Simulation summary

Formula; System; Theory; Remark; Result
hydrogen-passivated Si(100)-2×1 surface with a single H on every dimer atom; "F atom (in F4S, which has no bond to the surface; bonded to S; F-S 1.56 Å; one of 2 alike) of reacted SF6 (split into F4S (with no bond to the surface) and 2 × F (on Si)), adsorbate coverage of 0.85 per nm²"; r2SCAN ΔSCF on r2SCAN+rVV10 geometries; "not checked against measurements; other products may be lower"; F 1s initial-state shift vs. S-bound F in SF₆(g) 0.15 eV
amorphous InGaZnO₄ generated with a cooling rate of 270 K/ps; "O atom (bonded to 3 Ga; 3.73 Å from the defect) at interstitial H (charge +1; as a hydroxyl; nearest metals Ga at 2.5 Å, Ga at 2.6 Å, Ga at 2.7 Å, In at 2.8 Å and Zn at 2.8 Å)"; DFT-r2SCAN; "such values missed their lab check; a learned potential made the glass"; "¹⁷O C_Q 5.59 MHz; quadrupolar asymmetry 0.15"
amorphous In-Zn oxide (In:Zn = 1:3); "O atom (bonded to 3 Zn; 2.72 Å from the defect) at interstitial H (charge +1; as a hydroxyl; nearest metals Zn at 2.3 Å, In at 2.7 Å, Zn at 2.7 Å, Zn at 2.8 Å and In at 2.8 Å)"; LAK on r2SCAN geometries; "such values missed their lab check; a learned potential made the glass"; ¹⁷O C_Q 3.77 MHz
bare TiN(100); "HfCl4 adsorbed on a full inhibitor layer of acetylacetone (enol) (bound by Hacac → C5H7O2* + ½ H2; 3.4 per nm²), less one molecule per cell,, 1.78 nm² cell"; rev-vdW-DF2//r2SCAN+rVV10; "not checked against measurements; it binds more strongly between the inhibitors"; molecular adsorption energy (negative if bound) -0.32 eV
amorphous ternary oxide containing gallium and zinc in a mole ratio of 1 to 5; "O atom (neighbours Ga at 1.81 Å (which has 3 O), Zn at 2.00 Å (4 O), Zn at 2.01 Å (4 O), Zn at 2.16 Å (4 O); 2.85 Å from the defect) at an O vacancy (charge +1; the missing O was bonded to 2 Ga and 1 Zn; nearest metals Ga at 1.6 Å, Zn at 1.8 Å, Ga at 2.1 Å, Zn at 3.4 Å and Zn at 3.4 Å)"; DFT-r2SCAN; "not checked against measurements; a learned potential made the glass; this form is never the stable one in HSE06"; "isotropic ¹⁷O hyperfine constant a_iso -25.3 MHz; principal ¹⁷O hyperfine coupling constant of smallest magnitude -12.2 MHz; principal value of A(¹⁷O) with the second-largest magnitude -12.3 MHz; ¹⁷O hyperfine tensor eigenvalue of greatest magnitude -51.3 MHz"
encounter complex for gas-phase conversion of SiH₂I₂ and AlCl₃ into SiHClI₂ and AlHCl₂ by ligand exchange; singlet state; ωB97X-D3(BJ); -; "entropy change from the isolated reactants at 298 K and 1 bar -152.1 J/(mol K); d(I–Al) of the additional bond between the reactants 2.72 angstrom; bond order (Mayer) of the additional I···Al bonding interaction between the reactants 0.50; Hirshfeld charge of the first reactant fragment 0.29 e"
(0001)-oriented α-Al₂O₃ with a hydroxylated surface (15.3 bridging OH sites/nm²); "band of the bend of OH bonded to two Al (the 3rd highest in wavenumber of 3 such; one mode per cell) at the reacting site before the step O-H* + SiCl4 → O-SiCl3* + HCl, in-plane cell area of 1.4 nm²"; r2SCAN+rVV10; "such values missed their lab check in r2SCAN+rVV10; less sure, as it couples to atoms that were held"; "harmonic normal-mode frequency 764 cm⁻¹; ω_harm (D in place of H) 607 cm⁻¹"
H interstitial in 5:1:6 (In:Ga:Zn) amorphous In-Ga-Zn oxide; sample #1, 162 atoms; DFT-r2SCAN; "a learned potential made the glass; not checked against measurements; the RPA puts such levels lower in energy"; (+1/-1) transition level below the conduction band minimum (most stable site for each charge state, hydride only for charge -1) -1.26 eV